First-principles data

ScIn$_{3}$N$_{4}$ (space group #156), (0001) in-plane biaxial strain of -1.6%
functional: DFT-PBEsol
energy relative to the unstrained cell: 6.242 meV/atom
mean in-plane stress, positive in tension: -4.002 GPa

Ge$_{2}$ZrTiO$_{6}$ (space group #25)
functional: DFT-PBE
volume: 14 Å³ per atom

ScAlO$_{3}$ (space group #8), -2.4% uniaxial deformation along [001]
functional: DFT-PBE
hole mass (harmonic mean over directions): 2.808 m_e

TaNbN$_{2}$ (space group #174)
functional: PW91
energy of formation: -1.4 eV per atom

W$_{2}$NbCN$_{2}$ (space group #6)
functional: rVV10
density of states within about 0.2 eV of the Fermi level: 0.363 states/eV per atom

PbMg$_{5}$SeTe$_{5}$ (space group #156)
functional: DFT-PBE
mean electron mass: 0.82 electron masses

Ba$_{2}$TiSnO$_{6}$ (space group #99)
functional: DFT (LDA)
theoretical band gap: 2.7 eV

4H-SiC (space group #186), +2.4% uniaxial deformation along [1$\bar{1}$00]
functional: GFN1-xTB (tight binding)
energy relative to the unstrained cell: 6.986 meV/atom
uniaxial stress, positive in tension: 8.243 GPa

CuGaSi (space group #216)
functional: DFT-PBE
density of states within about 0.2 eV of the Fermi level: 0.270 states/eV per atom
mean Fermi velocity: 9.022 10⁵ m/s
shear modulus (Hill average): 13.59 GPa
Young's modulus (Hill average): 38.73 GPa
elastic constant C11: 98.85 GPa
elastic constant C12: 78.90 GPa

GeBi$_{2}$Ga$_{2}$Se$_{7}$ (space group #164)
functional: rVV10
theoretical band gap: 0.0 eV

Zr$_{2}$SSe$_{3}$ (space group #156), constrained to the Sn$_{2}$SSe$_{3}$ lattice
functional: MACE-MPA-0+D3(BJ) (machine-learned potential)
bulk modulus: 26 GPa

Sn$_{3}$GeSi$_{2}$N$_{8}$ (space group #6), +2% biaxial strain parallel to (100), zero out-of-plane strain
functional: DFT-PBE
mean electron mass: 0.21 electron masses

ZrSi$_{2}$C$_{3}$ (space group #156)
functional: r2SCAN+rVV10
density of states within about 0.2 eV of the Fermi level: 0.292 states/eV per atom

Ga$_{5}$PAs$_{4}$ (space group #160)
functional: DFT-PBE
volume: 23 Å³ per atom

WMoO6 (space group Pmm2)
functional: SevenNet-l3i5 (machine-learned potential)
remark: without LO-TO splitting
top optical phonon: 925 cm⁻¹

TiV$_{2}$NbO$_{8}$ (space group #6), (010) in-plane biaxial strain of +1%
functional: DFT-PBEsol
lattice constant a: 6.140 Å
lattice constant b: 3.846 Å
lattice constant c: 8.651 Å
density: 3.013 g/cm³
mean distance to the nearest neighbour: 1.850 Å
shortest distance from V to its first shell of neighbours: 1.763 Å

Lu2Zn17 (space group R-3m)
functional: WC
theoretical band gap: 0.0 eV

Mg$_{3}$HgSTe$_{3}$ (space group #156)
functional: HSE03
theoretical smallest direct gap: 1.185 eV

face-centered cubic Ag
functional: optB88-vdW
remark: doubtful
density of states within about 0.2 eV of the Fermi level: 0.275 states/eV per atom

TiSn$_{3}$O$_{8}$ (space group #71), uniaxially strained by -4.5% along [100], zero transverse strain
functional: PBE+U
theoretical smallest direct gap: 2.247 eV

Sr$_{2}$FeO$_{3}$Cl (space group #129), FM spin arrangement
functional: DFT-PBEsol
theoretical band gap: 0.0 eV

AgAl (space group #166)
functional: rSCAN
density of states within about 0.2 eV of the Fermi level: 0.296 states/eV per atom
mean Fermi velocity: 10.58 10⁵ m/s

TlFeSn$_{2}$O$_{6}$ (space group #99)
functional: DFT-r2SCAN
largest spin moment on one atom: 3.820 μB

Ta2Si3C3Sn2 (space group R3m)
functional: DFT (LDA)
density of states within about 0.2 eV of the Fermi level: 0.614 states/eV per atom

beta-GaAlO$_{3}$
functional: PW91
hole mass (harmonic mean over directions): 4.460 m_e

Al$_{2}$CS (space group #160), (0001) in-plane biaxial strain of -3%
functional: DFT-PBE
energy relative to the unstrained cell: 25.52 meV/atom
mean in-plane stress, positive in tension: -9.123 GPa

MgZnO$_{2}$ (space group #156), 33% unlike-species pairs, P3m1 ordering
functional: DFT-PBEsol
volume: 12 Å³ per atom

HfZrN$_{2}$ (space group #187)
functional: DFT-PBEsol
density of states within about 0.2 eV of the Fermi level: 0.747 states/eV per atom
mean Fermi velocity: 3.088 10⁵ m/s

VZrS$_{2}$Se$_{2}$, freestanding sheet
functional: DFT (LDA)
work function: 5.8 eV

Mn2PdAu (space group Fm-3m)
functional: r2SCAN+rVV10
remark: not the ground state
net moment: 2.2 μB per atom

Al$_{2}$SeS, freestanding sheet, under an in-plane biaxial strain of +1%
functional: DFT-PBE
electron affinity: 3.9 eV

Al$_{6}$N$_{5}$Sb (space group #156)
functional: DFT (LDA)
remark: doubtful
density of states within about 0.4 eV of the Fermi level: 0.106 states/eV per atom